| crystal | symmetry | functional | remark | heat of formation [eV per atom] |
|---|---|---|---|---|
| Y2In2Se5S | Cm | HSE06+D3(BJ) | - | -1.40 |
| HfPtNi2 | P4/mmm | LDA | - | -0.77 |
| MgAgP | P4/nmm | PET-MAD-S 1.6 (machine-learned potential) | - | -0.35 |
| Ta2Cu2Si2AsP | P4mm | PBEsol | - | -0.38 |
| BaCaNb2B8 | Immm | r2SCAN+SOC | - | -0.42 |
| Mg2PbGeAs4 | I-4 | HSE06 | - | -0.29 |
| HfRe3S6Te2 | P3m1 | vdW-DF3-opt2 | - | -0.51 |
| Be2CdHgTe4 | I-4 | r2SCAN | - | -0.40 |
| SrIrCuZn | R3m | r2SCAN | - | -0.25 |
| ordered Zn0.25Hg0.75Se | Cm | PET-OMat-S+D3(BJ) (machine-learned potential) | - | -0.26 |
| NaBa2O6I | Fm-3m | MACE-MPA-0 (machine-learned potential) | - | -1.97 |
| Mg2Hf3GeO10 | Cm | r2SCAN | - | -3.15 |
| ScW5 | Cmmm | HSE06 | doubtful: it includes the strain energy of another functional's geometry | 0.15 |
| AgScGeO4 | I-4 | SCAN | doubtful: it includes the strain energy of another functional's geometry | -2.10 |
| Sr2Ag | Pnnm | HSE06 | - | -0.13 |
| HfNb3Mo2N6 | P3m1 | PET-OMAD-S (machine-learned potential) | - | -1.09 |